{"compound": "Cu2ZnSnSeS3", "space_group": "Cm", "method": "DFT (r2SCAN)", "mean distance from S to its 4 nearest neighbours [Å]": 2.348, "mean distance from Se to its 4 nearest neighbours [Å]": 2.463}
{"compound": "ordered BeHgSe1.5S0.5", "space_group": "Pm", "method": "DFT (PBEsol)", "transverse speed of sound in a polycrystal [km/s]": 2.031, "elastic Debye temperature [K]": 244.3}
{"compound": "Cs2RbTlCl4", "space_group": "I4/mmm", "system": "-2% axial strain in the [001] direction", "method": "r2SCAN0", "calculated band gap [eV]": 5.9}
{"compound": "ordered Ga0.2Al0.8P", "space_group": "I-4m2", "method": "DFT (r2SCAN)", "energy of formation [eV/atom]": -0.7}